Simulation summary

With r²SCAN, we obtain for Fe2 Ga1 Sc2 (Immm) a nearest neighbours (Fe–Fe) of 2.38 Å, a nearest neighbours (Fe–Ga) of 2.48 Å and a nearest neighbours (Sc–Fe) of 2.77 Å.
Calculations on Fr1 S2 Y1 (P6_3/mmc) with r2SCAN+rVV10 yield a nearest neighbours (Y–S) of 2.77 Å and a nearest neighbours (Fr–S) of 3.52 Å.
Calculations on ordered Ti3In0.75Al0.25 (P4/mmm) with r²SCAN yield a nearest neighbours (Ti–Al) of 2.86 Å, a nearest neighbours (Ti–Ti) of 2.86 Å and a nearest neighbours (Ti–In) of 2.97 Å.
With r²SCAN, we obtain for La2Sc3Sn4 (P21/c) a nearest neighbours (Sc–Sn) of 2.94 Å and a nearest neighbours (La–Sn) of 3.18 Å.
Calculations on Hg2Ga2I7 (P1) with r2SCAN+rVV10 yield a nearest neighbours (Ga–I) of 2.51 Å and a nearest neighbours (Hg–Hg) of 2.82 Å.
With r²SCAN, we obtain for B11 ZrAg a nearest neighbours (Ag–Ag) of 2.88 Å and a nearest neighbours (Zr–Ag) of 2.94 Å.
Calculations on Ta4 Zn3 (P6/mmm) with r²SCAN yield a nearest neighbours (Ta–Ta) of 2.44 Å and a nearest neighbours (Zn–Zn) of 2.51 Å.
Calculations on Hg1 P1 S2 Se1 (P-1) with r2SCAN+rVV10 yield a nearest neighbours (P–S) of 1.97 Å, a nearest neighbours (P–Se) of 2.23 Å and a nearest neighbours (Hg–S) of 2.45 Å.
Calculations on Cu3 Ge4 Rh1 Sr2 (P-4m2) with r²SCAN yield a nearest neighbours (Cu–Ge) of 2.48 Å, a nearest neighbours (Rh–Ge) of 2.48 Å and a nearest neighbours (Sr–Cu) of 3.25 Å.
With r²SCAN, we obtain for Au5 Cu2 Zn2 (C2/m) a nearest neighbours (Au–Zn) of 2.59 Å and a nearest neighbours (Cu–Au) of 2.61 Å.
Calculations on Al1 Sc5 Sn3 (P6_3/mcm) with r²SCAN yield a nearest neighbours (Sc–Al) of 2.79 Å, a nearest neighbours (Sc–Sn) of 2.95 Å and a nearest neighbours (Sc–Sc) of 3.05 Å.
With r²SCAN, we obtain for Ba2Pd4Ga3Ge (P-4m2) a nearest neighbours (Pd–Ga) of 2.57 Å, a nearest neighbours (Pd–Ge) of 2.60 Å and a nearest neighbours (Ba–Pd) of 3.43 Å.
Calculations on Au2 Ru1 Y5 (Pbam) with r²SCAN yield a nearest neighbours (Y–Ru) of 2.63 Å and a nearest neighbours (Y–Au) of 2.99 Å.
Calculations on Al1 Cu1 Gd1 (P-62m) with r²SCAN yield a nearest neighbours (Cu–Al) of 2.63 Å and a nearest neighbours (Gd–Cu) of 2.89 Å.
Calculations on B4 Ce1 Fe4 (P4_2/n) with r²SCAN yield a nearest neighbours (B–B) of 1.76 Å, a nearest neighbours (Fe–B) of 2.02 Å and a nearest neighbours (Ce–B) of 2.77 Å.
With r²SCAN, we obtain for As2 Cu1 Na5 (P6_3/mmc) a nearest neighbours (Cu–As) of 2.27 Å, a nearest neighbours (Na–Cu) of 2.92 Å and a nearest neighbours (Na–As) of 2.94 Å.
Calculations on Nb3MoMn2 (P4/mmm) with r²SCAN yield a nearest neighbours (Nb–Mn) of 2.71 Å and a nearest neighbours (Nb–Mo) of 2.74 Å.
With r²SCAN, we obtain for Pt2 Rh1 Ti5 (P-4m2) a nearest neighbours (Ti–Ti) of 2.47 Å, a nearest neighbours (Ti–Rh) of 2.49 Å and a nearest neighbours (Ti–Pt) of 2.73 Å.
With r²SCAN, we obtain for LiSnF5 (C2/c) a nearest neighbours (Li–F) of 1.85 Å and a nearest neighbours (Sn–F) of 1.94 Å.
Calculations on Ge2 Pd3 Y1 (P6_3/mmc) with r²SCAN yield a nearest neighbours (Pd–Ge) of 2.50 Å, a nearest neighbours (Pd–Pd) of 2.76 Å and a nearest neighbours (Y–Ge) of 3.07 Å.
Calculations on Am1 Cs1 Li1 O3 (Cmcm) with r²SCAN yield a nearest neighbours (Li–O) of 1.92 Å, a nearest neighbours (Am–O) of 2.24 Å and a nearest neighbours (Cs–O) of 3.20 Å.
Calculations on Cl6 Hg1 Rb1 U1 (P-31c) with r2SCAN+rVV10 yield a nearest neighbours (U–Cl) of 2.53 Å, a nearest neighbours (Hg–Cl) of 3.36 Å and a nearest neighbours (Rb–Cl) of 3.42 Å.
Calculations on Pd5 Y3 (Cmcm) with r²SCAN yield a nearest neighbours (Pd–Pd) of 2.76 Å and a nearest neighbours (Y–Pd) of 2.79 Å.
With r2SCAN+rVV10, we obtain for K3 Sb1 Sc2 Te6 (C2/m) a nearest neighbours (Sc–Te) of 2.96 Å, a nearest neighbours (Sb–Te) of 3.05 Å and a nearest neighbours (K–Te) of 3.43 Å.
Calculations on Co1 In1 O5 Sr2 (Cmc2_1) with r2SCAN+U yield a nearest neighbours (Co–O) of 1.77 Å, a nearest neighbours (In–O) of 2.19 Å and a nearest neighbours (Sr–O) of 2.47 Å.
With r2SCAN+rVV10, we obtain for Ag1 Se3 Th1 Tl1 (Cmcm) a nearest neighbours (Ag–Se) of 2.61 Å, a nearest neighbours (Th–Se) of 2.93 Å and a nearest neighbours (Tl–Se) of 3.27 Å.
Calculations on Ba3 Np1 O6 (C2/m) with r2SCAN+U yield a nearest neighbours (Np–O) of 2.07 Å and a nearest neighbours (Ba–O) of 2.60 Å.
With r2SCAN+rVV10, we obtain for N2 P5 Sr12 (C2/m) a nearest neighbours (Sr–N) of 2.58 Å and a nearest neighbours (Sr–P) of 3.04 Å.
With r²SCAN, we obtain for MnAgZn3 (Cmcm) a nearest neighbours (Zn–Zn) of 2.43 Å, a nearest neighbours (Ag–Zn) of 2.69 Å and a nearest neighbours (Mn–Mn) of 2.80 Å.
Calculations on Ba2 Mn1 Te5 Zr1 (Cmc2_1) with r2SCAN+rVV10 yield a nearest neighbours (Mn–Te) of 2.65 Å, a nearest neighbours (Zr–Te) of 2.88 Å and a nearest neighbours (Ba–Te) of 3.38 Å.
Calculations on Pt1 Re6 Rh1 (P-6m2) with r²SCAN yield a nearest neighbours (Re–Re) of 2.65 Å, a nearest neighbours (Re–Rh) of 2.75 Å and a nearest neighbours (Re–Pt) of 2.76 Å.
Calculations on Cu2 In2 O5 (P2/c) with r2SCAN+U yield a nearest neighbours (Cu–O) of 1.92 Å and a nearest neighbours (In–O) of 2.13 Å.